Simulation summary

When xenon [Fm-3m] (started as R-3m) is calculated with r²SCAN+D3(BJ), the structural energy difference ΔE relative to the fcc phase is 0.00 meV atom⁻¹.
We ran rev-vdW-DF2 on HfTiSe4 [C2/m] and found that its formation energy from the elements is -1.23 eV per atom.
When C15 NbCr<sub>2</sub> [Fd-3m] (at 3 GPa) is calculated with SCAN, the calculated electronic band gap is 0.00 eV.
When ZrNbSiGe [Pmmm] (+1% biaxial strain in the (100) plane) is calculated with revTPSS, the calculated electronic band gap is 0.00 eV.
We ran SevenNet-0+D3(BJ) (machine-learned potential) on Sr<sub>2</sub>LaO<sub>3</sub>F [P4/nmm] and found that its formation energy from the elements is -3.11 eV per atom.
We ran HSE06+D3 on HfSn<sub>2</sub>Se<sub>6</sub> [R-3] (+2% biaxial strain in the (0001) plane, other dimensions held) and found that its average nearest-neighbor distance is 2.710 angstrom, its minimum first-shell distance around Sn is 2.714 angstrom and its longest Sn–X distance (X = first-shell neighbor) is 2.715 angstrom.
When C<sub>10</sub>H<sub>4</sub>Cl<sub>2</sub>N<sub>2</sub>S [P-1] (at 6 GPa) is calculated with rVV10 (remark: doubtful), the electron band mass is 1.21 m₀.
When C3H5NTe2 [P-1] (at 1 GPa) is calculated with GW (G0W0 from HSE06), the calculated electronic band gap is 3.70 eV.
When Ag<sub>2</sub>Li<sub>2</sub>TiS<sub>4</sub> [I-42m] is calculated with DFT (PBEsol), the lowest optical phonon frequency at Γ (imaginary shown as negative) is 55.17 cm^-1, the mean clamped-ion dielectric constant is 6.525 and the n<sub>avg</sub> (long-wavelength limit, mean over directions) is 2.554.
We ran CHGNet 0.3.0 (machine-learned potential) on Sc2NiGaO6 [R3] (remark: without LO-TO splitting) and found that its highest phonon wavenumber at q = 0 (without LO–TO splitting) is 542 cm^-1.
When HfVS3Te [P3m1] (+3% biaxial strain in the (0001) plane) is calculated with rev-vdW-DF2, the volume per atom is 22.9 Å³ per atom.
When KAuC<sub>2</sub>N<sub>2</sub> [R-3m] is calculated with DFT (PBEsol), the directionally averaged hole effective mass (harmonic mean) is 2.958 m₀, the G<sub>VRH</sub> is 2.99 GPa, the VRH-averaged elastic modulus E is 8.34 GPa, the elastic constant C<sub>11</sub> is 11.01 GPa and the elastic constant C<sub>12</sub> is 6.00 GPa.